DFT results

With r2SCAN + spin-orbit coupling, we obtain for TiMnFeSb (F-43m) a spin magnetisation of 0.82 T.

Calculations on La(H2PO2)3·H2O (P-1) with r2SCAN+rVV10 yield an average electron effective mass of 5.80 mₑ.